DFT results

| Compound | System | Functional | Remark | E_rel of the parent crystal (reference: bulk monoclinic P21/c) [meV per cation] |
|---|---|---|---|---|
| substrate-free Hf0.5Zr0.5O2 film with a thickness of 2 cation layers, cut parallel to the (001) plane of the polar Pca21 crystal | polar axis c, Hf and Zr in alternate planes, with 2 × (O replaced by 2 F) on each face per 26 Å² cell, faces named by its polarization as cut | r²SCAN on r²SCAN+rVV10 geometries | not checked against measurements | 55.3 |
| T-phase (P42/nmc) HfO2 (001) film with 4 layers of metal ions and vacuum on both sides | indexed on a 3.6 × 3.6 × 5.2 Å cell, with 2 H2O taken up on each face per 25 Å² cell | r²SCAN+rVV10 | not checked against measurements | 127.8 |